Relaxed structures from a DFT study of one Pb atom on free-standing monolayer 1T-PtSe2 with two Se vacancies, one in each face and as close as they can be

They can include metastable forms and reference structures, such as a clean host or a free molecule. Learned potentials proposed many of the starting structures, and made any amorphous part.

A slab (PbPt16Se30), relaxed in r2SCAN+rVV10:
47
Lattice="14.737 0 0 -7.3685 12.7626 0 0 0 17" pbc="T T F"
Se 11.92 2.628 6.805
Se -0.919 5.84 6.808
Se -2.771 9.049 6.808
Se 8.234 9.016 6.808
Se 0.945 9.056 6.822
Se 0.849 2.608 6.868
Se 8.285 2.646 6.893
Se 4.635 2.679 6.873
Se 10.117 5.844 6.852
Se 2.779 5.856 6.858
Se 6.431 5.858 6.895
Se 4.655 9.118 6.897
Se -4.683 12.197 6.865
Se -0.909 12.245 6.856
Se 2.852 12.239 6.896
Pt 2.703 1.561 8.108
Pt 0.911 4.783 8.149
Pt 11.982 4.758 8.143
Pt -0.918 7.98 8.124
Pt 10.109 8.002 8.143
Pt -2.771 11.163 8.148
Pt 6.428 1.595 8.21
Pt 10.153 1.591 8.22
Pt 4.593 4.773 8.211
Pt 8.286 4.787 8.197
Pt 2.785 8.005 8.167
Pt 6.453 8.003 8.222
Pt 0.955 11.175 8.167
Pt -0.871 1.621 8.313
Pt -6.399 11.205 8.312
Pt 4.656 11.2 8.283
Se 4.532 0.508 9.496
Se 8.288 0.522 9.526
Se 2.703 3.671 9.497
Se 6.442 3.722 9.545
Se 10.148 3.732 9.51
Se -0.912 3.802 9.522
Se -2.754 6.921 9.457
Se 0.912 6.933 9.474
Se 4.595 6.921 9.527
Se 8.304 6.927 9.511
Se -4.532 10.076 9.522
Se -0.91 10.089 9.474
Se 2.736 10.091 9.516
Se 12.023 0.548 9.563
Se 6.485 10.146 9.563
Pb 0.797 0.464 10.195

A slab (PbPt16Se30), relaxed in r2SCAN+rVV10:
47
Lattice="14.737 0 0 -7.3685 12.7626 0 0 0 17" pbc="T T F"
Se -4.391 12.343 6.814
Se 0.914 2.624 6.896
Se 4.704 2.73 6.946
Se 11.896 2.677 6.891
Se -0.938 5.87 6.933
Se 8.299 2.703 6.996
Se 2.76 5.872 6.997
Se 6.451 5.902 7.046
Se 10.094 5.913 7.016
Se 8.197 8.993 7.018
Se -2.79 9.072 7.008
Se 0.92 9.054 6.973
Se -0.922 12.275 6.968
Se 2.87 12.267 6.997
Se 4.602 9.096 7.088
Pb 7.807 11.772 7.815
Pt -0.866 1.544 8.202
Pt 2.782 1.643 8.184
Pt 0.895 4.764 8.247
Pt 6.443 1.628 8.323
Pt 10.171 1.62 8.327
Pt 4.593 4.794 8.331
Pt 11.973 4.777 8.264
Pt -0.934 7.986 8.293
Pt 2.733 7.983 8.348
Pt -2.752 11.206 8.314
Pt 0.95 11.196 8.282
Pt 8.288 4.824 8.355
Pt -4.616 8.041 8.378
Pt 6.385 8 8.438
Pt 4.563 11.178 8.464
Se -0.914 3.641 9.527
Se 8.307 0.547 9.628
Se 4.546 0.581 9.614
Se 12.072 0.593 9.636
Se 2.699 3.665 9.583
Se 10.151 3.746 9.639
Se -2.752 6.886 9.615
Se 0.876 6.881 9.621
Se -0.902 10.12 9.628
Se 6.439 3.742 9.667
Se 4.542 6.884 9.704
Se 8.281 6.957 9.707
Se 2.699 10.088 9.679
Se -4.27 10.013 9.907
Se 6.009 9.936 10.079
Pt 8.235 10.703 10.186

A slab (PbPt16Se30), relaxed in r2SCAN+rVV10:
47
Lattice="14.737 0 0 -7.3685 12.7626 0 0 0 17" pbc="T T F"
Se 1.438 2.765 6.838
Se 11.521 2.749 6.934
Pt -0.89 2.391 7.142
Se -0.915 5.868 7.079
Se 4.798 2.709 7.16
Se 2.878 5.904 7.161
Se 6.487 5.863 7.24
Se 10.074 5.901 7.22
Se -2.77 9.026 7.249
Se 0.95 9.035 7.227
Se 8.275 2.614 7.286
Se 8.293 9.042 7.317
Se 4.674 9.106 7.323
Se -4.681 12.135 7.321
Se -0.919 12.205 7.3
Se 2.825 12.173 7.338
Pt 1.016 4.774 8.35
Pt 11.934 4.772 8.412
Pt 2.858 1.559 8.464
Pt 4.646 4.773 8.536
Pt -0.903 7.939 8.512
Pt 6.449 1.561 8.632
Pt 10.098 1.557 8.62
Pt 8.294 4.775 8.574
Pt -4.594 7.968 8.61
Pt 2.792 7.966 8.562
Pt 6.476 7.968 8.627
Pt -2.77 11.125 8.609
Pt 0.933 11.125 8.612
Pt 8.303 11.074 8.733
Pt 4.576 11.099 8.762
Pb 14.237 0.57 9.015
Se -0.862 3.591 9.47
Se 2.765 3.685 9.765
Se -2.703 6.841 9.844
Se 0.918 6.828 9.81
Se 4.542 0.496 9.923
Se 6.457 3.71 9.921
Se 10.168 3.729 9.855
Se 4.613 6.879 9.9
Se 8.31 6.878 9.938
Se -0.911 10.027 9.922
Se 8.289 0.472 9.983
Se -4.503 10.038 10.02
Se 2.66 9.999 9.991
Se 6.451 10.051 10.043
Se 11.725 0.394 10.162

A slab (PbPt16Se30), relaxed in r2SCAN+rVV10:
47
Lattice="14.737 0 0 -7.3685 12.7626 0 0 0 17" pbc="T T F"
Se -4.356 12.359 6.837
Se 0.915 2.701 6.961
Se 11.869 2.713 6.984
Se 4.708 2.752 7.012
Se -0.922 12.278 7.02
Se 8.279 2.724 7.081
Se -0.943 5.872 7.066
Se 2.754 5.871 7.104
Se -2.801 9.021 7.149
Se 0.91 9.04 7.083
Se 2.825 12.255 7.079
Se 6.45 5.922 7.193
Se 10.07 5.91 7.161
Se 4.602 9.066 7.238
Se 8.228 9.16 7.535
Pb -6.87 12.179 7.977
Pt 2.79 1.652 8.241
Pt -0.936 1.675 8.27
Pt 6.434 1.626 8.391
Pt 10.137 1.625 8.395
Pt 0.891 4.782 8.378
Pt 4.575 4.784 8.441
Pt 11.961 4.782 8.395
Pt -0.927 7.976 8.43
Pt -2.731 11.193 8.382
Pt 0.918 11.189 8.37
Pt 8.27 4.812 8.492
Pt 2.72 7.978 8.468
Pt 4.509 11.192 8.538
Pt -4.568 7.979 8.593
Pt 6.351 7.977 8.653
Se 8.286 0.545 9.702
Se 4.542 0.578 9.664
Se 12.048 0.615 9.682
Se 2.693 3.645 9.681
Se -0.926 3.707 9.687
Se -0.908 10.137 9.717
Se 6.417 3.715 9.776
Se 10.137 3.724 9.755
Se -2.707 6.849 9.784
Se 4.489 6.847 9.842
Se 0.88 6.888 9.764
Se 2.571 10.042 9.843
Se 8.281 6.883 9.925
Pt 8.257 10.365 9.86
Se -4.154 10.005 10.071
Se 5.93 9.988 10.163
